{"formula": "zinc-blende SiC (3C, F-43m) containing 7.6×10²⁰ S atoms/cm³ in place of 1.56% of the Si atoms", "case": "periodic array of neutral dopants, at the undoped r2SCAN lattice, a competing form, site symmetry 3m", "xc": "r²SCAN", "remark": "not checked against measurements", "energy relative to the preferred form with site symmetry -43m [eV]": 0.00, "mean nearest-neighbor distance of S [Å]": 1.983, "shortest nearest-neighbor distance of S [Å]": 1.807, "longest nearest-neighbor distance of S [Å]": 2.511, "displacement of S from the lattice site [Å]": 0.52}